With r2SCAN+D3(BJ), we obtain for monoclinic GaS2Se2Ta (space group Pm) a m_e* of 0.29 m_e. With PBE+D3, we obtain for trigonal CaP2Zn2 (space group P-3m1) (-0.75% biaxial strain in the (11-20) plane) a m_e* of 0.33 m_e. Calculations on cesium silver bismuth chloride double perovskite (space group Fm-3m) (-1.2% biaxial strain in the (111) plane) with LDA yield a m_e* of 0.36 m_e. Calculations on orthorhombic O9Te2V2 (space group Fdd2) with PBE yield a m_e* of 8.69 m_e. With PBEsol, we obtain for wurtzite magnesium telluride (+3% biaxial strain in the (10-10) plane) a m_e* of 0.16 m_e. Calculations on tetragonal La2Na2O10Zr3 (space group I4/mmm) with r2SCAN yield a m_e* of 1.19 m_e. Calculations on monoclinic Al3Ga2N6Y (space group Cm) with PBE yield a m_e* of 0.23 m_e. Calculations on monoclinic AlIn2N8Sc5 (space group P2) (-2.25% biaxial strain in the (001) plane, other dimensions held) with PBE yield a m_e* of 0.44 m_e. Calculations on tetragonal Ge2HfO8Zr (space group I-4) (-0.5% uniaxial strain along [110]) with PBE (remark: doubtful) yield a m_e* of 0.81 m_e. With GLLB-SC, we obtain for orthorhombic Ba2O6SnTi (space group Amm2) (+1.6% uniaxial strain along [100]) a m_e* of 0.41 m_e. With PBE, we obtain for LiLa2RuO6 (space group P21/c) (-1.5% biaxial strain in the (010) plane) a m_e* of 1.55 m_e. With mBJ, we obtain for cubic magnesium orthosilicate (Mg2SiO4) (space group Fd-3m) (-0.8% uniaxial strain along [110]) a m_e* of 0.45 m_e. With r2SCAN, we obtain for trigonal In4SSeTe2 (space group P3m1) a m_e* of 0.10 m_e. Calculations on rhombohedral InO3Sc (space group R32) with LDA yield a m_e* of 0.35 m_e. Calculations on trigonal GeSeSr3 (space group P3m1) with PBEsol yield a m_e* of 0.17 m_e. With r2SCAN, we obtain for diamond (carbon) (at 2 GPa) a m_e* of 0.38 m_e. Experiment gives C (diamond, Fd-3m) at ambient pressure an electron mass of 0.386 m_e (single crystal, conductivity, time-resolved cyclotron resonance).